Simulation summary

With a learned potential, which relaxed it where DFT didn't, we obtain for CuFe2NaO4 (#4) a MLIP-optimized volume of 14.12 Å³ per atom, a formation energy (MLIP relaxation, no DFT) of -1.472 eV atom⁻¹ and an energy above hull after MLIP-only relaxation of 104 meV per atom.

With r2SCAN, we obtain for orthorhombic barium cerate (#62) a B0 of 109 GPa.

With r2SCAN, we obtain for AuBaPt4 (#65) a crystal density of 15.42 g/cm³, an energy above the lowest-energy combination of other phases of 37 meV per atom, a cohesive energy (E_coh) of 5.22 eV atom⁻¹ and a N(EF) of 0.54 per eV per atom.

With r²SCAN+U, we obtain for sodium manganese trifluoride (#63) a crystal density of 3.65 g/cm³ and an energy above the lowest-energy combination of other phases of 19 meV per atom. In the lab, NaMnF3 (Pnma) shows a density of 3.508 g/cm³ (X-ray density).

Calculations on vanadium(III) chloride (#148) with r²SCAN+rVV10 yield a formation energy from the elements of -1.70 eV atom⁻¹. Experiment gives it a formation enthalpy of -580.7 kJ/mol (298 K).

With r2SCAN, we obtain for BaO8Ta2Th (#82) a formation energy from the elements of -3.40 eV atom⁻¹.

Calculations on Al4Se8TcZn (#81) with r²SCAN+rVV10 yield a net magnetization of 0.00 μB/atom.

Calculations on Cl4MnNa2 (#55) with HSE06 yield a redshift of the HSE06 gap Eg upon FM alignment of the moments of 0.13 eV and a HSE06 band gap Eg for ferromagnetic ordering of 5.06 eV.

With r2SCAN, we obtain for BeIrOsTa (#216) a cell volume per atom of 13.9 Å³ per atom.

With r2SCAN, we obtain for F3LiMg (#148) a rigidity modulus of 35 GPa and a Young's modulus of elasticity of 89 GPa.

Calculations on EuGa (#63) with PBE yield a crystal density of 6.78 g/cm³, an energy above the lowest-energy combination of other phases of 11 meV per atom, a cohesive energy (E_coh) of 2.76 eV atom⁻¹ and a N(EF) of 1.04 per eV per atom.

Calculations on As2HgO6 (#162) with PBE yield a crystal density of 6.85 g/cm³, an energy above the lowest-energy combination of other phases of -40 meV per atom and a cohesive energy (E_coh) of 3.74 eV atom⁻¹.

Calculations on F2KNa (#129) with r²SCAN0 yield a cell volume per atom of 16.6 Å³ per atom.

With r²SCAN+rVV10, we obtain for LiPoTl (#166) a cell volume per atom of 32.1 Å³ per atom.

Calculations on Mn2NbSn (#131) with r2SCAN yield a cell volume per atom of 17.2 Å³ per atom.

Calculations on zinc indium selenide (#82) with r²SCAN+rVV10 yield a net magnetization of 0.00 μB/atom.